Calculated properties

## CsPbPO$_{4}$ in Pnma, #62, T = 300 K
r²SCAN results
heat-capacity-weighted anharmonic linewidth (% of frequency): 5.3

## goethite (FeO(OH)) in Pnma, at 600 K
r2SCAN+U results
heat-capacity-weighted anharmonic linewidth (% of frequency): 3.8

## Mn2(AsO4)(OH) in Pnnm, at 300 K
r2SCAN+U results
heat-capacity-weighted anharmonic linewidth (% of frequency): 3.2

## SrAlGeH in P3m1, #156, T = 600 K
r²SCAN results
heat-capacity-weighted anharmonic linewidth (% of frequency): 3.3

## strontium yttrium aluminum oxide Sr$_{6}$Y$_{2}$Al$_{4}$O$_{15}$ in C2, #5, T = 300 K
r²SCAN results
heat-capacity-weighted anharmonic linewidth (% of frequency): 5.8

## Li$_{3}$AlMo$_{2}$O$_{6}$(AsO$_{4}$)$_{2}$ in P-1, #2, T = 300 K
r²SCAN results
heat-capacity-weighted anharmonic linewidth (% of frequency): 6.0

## NbO(PO$_{4}$) in Pna2$_{1}$, #33, T = 300 K
r²SCAN results
heat-capacity-weighted anharmonic linewidth (% of frequency): 5.8

## Ba$_{3}$Co(CN)$_{3}$ in P6$_{3}$/m, #176, T = 300 K
r²SCAN results
heat-capacity-weighted anharmonic linewidth (% of frequency): 1.5

## sodium magnesium iron hydride Na$_{2}$Mg$_{2}$FeH$_{8}$ in Pbam, #55, T = 300 K
r²SCAN results
heat-capacity-weighted anharmonic linewidth (% of frequency): 3.3

## itsiite (Ba$_{2}$CaSi$_{4}$B$_{2}$O$_{14}$), T = 300 K
r²SCAN results
heat-capacity-weighted anharmonic linewidth (% of frequency): 1.8

## Rb$_{3}$Ta(O$_{2}$)$_{4}$ in I-42m, #121, T = 300 K
r²SCAN results
heat-capacity-weighted anharmonic linewidth (% of frequency): 5.7

## CaSO$_{4}$ in P6$_{4}$22, #181, T = 300 K
r²SCAN results
heat-capacity-weighted anharmonic linewidth (% of frequency): 2.4

## Na$_{2}$Ni(SeO$_{4}$)$_{2}$·2H$_{2}$O in P-1, #2, T = 300 K
r2SCAN+U results
heat-capacity-weighted anharmonic linewidth (% of frequency): 3.7

## K$_{3}$VO(CO$_{3}$)(O$_{2}$)$_{2}$ in Cm, #8, T = 300 K
r²SCAN results
heat-capacity-weighted anharmonic linewidth (% of frequency): 4.8

## CsPt(SO$_{4}$)$_{2}$ in P-1, #2, T = 300 K
r²SCAN results
heat-capacity-weighted anharmonic linewidth (% of frequency): 2.5

## Cs2UO2Br4 in P21/c, at 300 K
r2SCAN+rVV10 results
heat-capacity-weighted anharmonic linewidth (% of frequency): 4.8